Calculated properties

formula	symmetry	theory	net magnetization [μ_B/atom]
MgSe	P4/nmm	DFT-r2SCAN	0.00